CrFeN₂ (P4̄m2, no. 115) / PET-OMat-S (machine-learned potential) / bulk modulus: 198 GPa